Computed values

tetragonal Al4PN2Sb in P-4m2 | r²SCAN | formation energy -0.62 eV/atom
tetragonal MgSc2Ga in P4/mmm | LDA | formation energy -0.37 eV/atom
CsNbOBrCl3 in P1 | TPSS (remark: doubtful: it includes the strain energy of another functional's geometry) | formation energy -1.70 eV/atom
tetragonal TaNbWCu in P4mm | optB88-vdW | formation energy 0.05 eV/atom
SrCaAu2As2 in Imm2 | r2SCAN+D3(BJ)-ATM | formation energy -1.03 eV/atom
NaScSSe in P3m1 | mBEEF | formation energy -1.79 eV/atom
orthorhombic ScLaSi2 in Amm2 | r²SCAN | formation energy -0.72 eV/atom
rhombohedral CuAlTe2 in R3m | GGA-PBEsol | formation energy -0.23 eV/atom
rhombohedral Sr2InRh3O8 in R3m | SevenNet-l3i5 (machine-learned potential) | formation energy -1.44 eV/atom
rhombohedral GaAlNP in R3m | LDA | formation energy -0.49 eV/atom
cubic MgHfIrZn in F-43m | PET-OMAD-S (machine-learned potential) | formation energy -0.49 eV/atom
trigonal MoSi4C5 in P3m1 | r2SCAN+SOC | formation energy -0.09 eV/atom
tetragonal CaMg2Zn3 in P4/mmm | HSE | formation energy -0.12 eV/atom
tetragonal ZnSc2Zr in P4/mmm | r2SCAN+SOC (remark: doubtful: it includes the strain energy of another functional's geometry) | formation energy -0.21 eV/atom
tetragonal Ba4Hf3SnO12 in P4/mmm | r²SCAN | formation energy -3.36 eV/atom
tetragonal double perovskite Sr2GaSbO6 | r2SCAN+D3(BJ) | formation energy -2.54 eV/atom
Ru3Ni2 in Cmmm | optB86b-vdW (remark: doubtful: it includes the strain energy of another functional's geometry) | formation energy 0.15 eV/atom
tetragonal ordered Sr0.5Ca1.5Zn in P4/mmm | WC (remark: doubtful: it includes the strain energy of another functional's geometry) | formation energy -0.13 eV/atom
hexagonal Zr4AuSnC2 in P-6m2 | MACE-MPA-0 (machine-learned potential) | formation energy -0.77 eV/atom
MnGa2S2O2 in C2 | HSE (remark: not the ground state) | formation energy -1.38 eV/atom
PtCuIn4 in I422 | GGA-PBEsol | formation energy -0.23 eV/atom
K2Y2Se3S in Cm | PET-OMat-S (machine-learned potential) | formation energy -1.77 eV/atom
Tl4As3Bi in P-43m | HSE | formation energy 0.11 eV/atom
orthorhombic Mg2HfO4 in Imma | r²SCAN | formation energy -3.26 eV/atom
hexagonal Ni2Ge in P63/mmc | optPBE-vdW | formation energy -0.24 eV/atom; vs measured: Ni2Ge (Pnma): formation enthalpy -110.1 kJ/mol
cubic MnNi7 in Fm-3m | SevenNet-0 (machine-learned potential) | formation energy -0.05 eV/atom
tetragonal AgHf2Ti in P4/mmm | LDA | formation energy -0.08 eV/atom
trigonal TiWVC3 in P3m1 | HSE | formation energy -0.48 eV/atom
tetragonal ZrGaSe in P4/nmm | LDA | formation energy -1.05 eV/atom
monoclinic LaTaO4 in C2/c | LDA (remark: doubtful: it includes the strain energy of another functional's geometry) | formation energy -3.61 eV/atom
trigonal Rb2NaTa3O9 in P-3m1 | GGA-PBEsol | formation energy -2.66 eV/atom
tetragonal LaY3Ag2 in P4/mmm | GGA-PBEsol | formation energy -0.21 eV/atom